Sb₂STe₂ (P3m1), (0001) in-plane biaxial strain of -3.6% | PET-MAD-S 1.6+D3(BJ) (machine-learned potential) | strain energy: 18.59 meV/atom | average in-plane stress (σxx + σyy)/2 (tensile > 0): -2.829 GPa
K2TaNbO6 (P4/mmm), -1% biaxial strain in the (001) plane | DFT-PBEsol | strain energy: 4.379 meV/atom | average in-plane stress (σxx + σyy)/2 (tensile > 0): -5.212 GPa
NbBiSe₄, nanosheet, uniaxial ΔL/L0 = +0.75% along the in-plane direction orthogonal to a shortest lattice vector | DFT (LDA) | strain energy: 0.319 meV/atom | uniaxial stress (tension positive): 0.467 N/m
V₃Nb₂Ta₂N₇ (C2/m), +2.4% equibiaxial strain in (001), other strain components zero | PET-OMAD-S (machine-learned potential) | strain energy: 19.32 meV/atom | average in-plane stress (σxx + σyy)/2 (tensile > 0): 12.33 GPa
Ge₄SSe₂Te (Pm), +0.75% [100] uniaxial strain | r²SCAN+rVV10 | strain energy: 0.061 meV/atom | uniaxial stress (tension positive): 0.180 GPa
ordered Si₀.₅Ge₀.₂₅Sn₀.₂₅ (P4̄m2), -0.8% [110] uniaxial strain | PET-OMAD-S (machine-learned potential) | strain energy: 0.310 meV/atom | uniaxial stress (tension positive): -0.520 GPa
Ga₂Sc₂Mg (P4/mbm), (001) in-plane biaxial strain of +0.5% | PET-OMat-S (machine-learned potential) (remark: doubtful: it relaxed to a cell whose proportions differ from the given one's by over 8%) | strain energy: 0.262 meV/atom | average in-plane stress (σxx + σyy)/2 (tensile > 0): 0.418 GPa
AgPt₂IrMo₄ (Pmm2), +1.5% equibiaxial strain in (001), other strain components zero | MACE-MPA-0 (machine-learned potential) | strain energy: 13.04 meV/atom | average in-plane stress (σxx + σyy)/2 (tensile > 0): 8.548 GPa
silver thiophosphate (Ag₃PS₄) (Pmn2₁), (001) in-plane biaxial strain of +2.4% | SevenNet-0 (machine-learned potential) | strain energy: 5.047 meV/atom | average in-plane stress (σxx + σyy)/2 (tensile > 0): 1.286 GPa
high quartz (silica), (101̄0) in-plane biaxial strain of +1.5% | DFT-PBEsol | strain energy: 3.783 meV/atom | average in-plane stress (σxx + σyy)/2 (tensile > 0): 3.083 GPa
K₃CO₃F (R3̄c), (101̄0) in-plane biaxial strain of +2% | MACE-MPA-0 (machine-learned potential) | strain energy: 1.754 meV/atom | average in-plane stress (σxx + σyy)/2 (tensile > 0): 0.787 GPa
CdMgNF (P3m1), +3% equibiaxial strain in (0001), other strain components zero | DFT-PBEsol | strain energy: 13.33 meV/atom | average in-plane stress (σxx + σyy)/2 (tensile > 0): 4.636 GPa
GeSi₂ (P3m1), -1% [0001] uniaxial strain | Tersoff (force field) | strain energy: 1.086 meV/atom | uniaxial stress (tension positive): -1.667 GPa
W2MoSi6 (C222), -0.5% biaxial strain in the (001) plane | DFT-PBE | strain energy: 0.907 meV/atom | average in-plane stress (σxx + σyy)/2 (tensile > 0): -2.077 GPa
ordered PbTe₀.₅S₀.₅ (R3̄m), +3% equibiaxial strain in (0001), other strain components zero | PET-OMat-S (machine-learned potential) | strain energy: 15.80 meV/atom | average in-plane stress (σxx + σyy)/2 (tensile > 0): 2.655 GPa
CuAgTi₂ (P4mm), +1.5% equibiaxial strain in (001), other strain components zero | EAM (force field) (remark: doubtful: it relaxed to a cell whose proportions differ from the given one's by over 8%) | strain energy: 4.346 meV/atom | average in-plane stress (σxx + σyy)/2 (tensile > 0): 2.777 GPa